Crystal; Space group; System; Functional; Result
LiSc2NbO6; R3; -; MACE-MPA-0 (machine-learned potential); lowest ω_opt(Γ) (< 0 if imaginary) 133.3 cm⁻¹
InGeTe2; #166; (0001) biaxial strain, ε = +1.5%; rev-vdW-DF2; "density of states N(E) averaged over approximately EF ± 0.2 eV 0.476 states/eV per atom; mean Fermi velocity ⟨vF⟩ 6.880 10⁵ m/s; E_strain 2.243 meV/atom; average in-plane stress (tensile positive) 0.772 GPa"